DFT results

Formula & Symmetry & Method & Result \\
\hline
PbBa3Br8 & I4/mmm, tetragonal & r2SCAN+rVV10 & in-plane (ab) hole effective mass 1.2 m₀; m*h,∥c 1.0 m₀ \\
Zn4Ni15Ge & P4/mmm, tetragonal & r2SCAN & saturation magnetization 0.34 T; spin polarization at the Fermi level -59 % \\
Ni2SrBaO6 & P-6m2, hexagonal & r2SCAN+U & distance to the convex hull 21 meV atom⁻¹; density 5.78 g/cm3 \\
Cu2Co15Y2 & R-3m, rhombohedral & r2SCAN & electronic density of states at the Fermi level N(EF) 0.67 per eV per atom \\